Computed values

At the r²SCAN level, chrysoberyl (BeAl₂O₄) shows a heat of formation of -3.23 eV atom⁻¹. Experiment gives it a formation enthalpy of -2300.8 kJ/mol (chrysoberyl, 298.15 K).

According to r2SCAN+rVV10, Ru2WO7 in P-1 has a heat of formation of -1.61 eV atom⁻¹.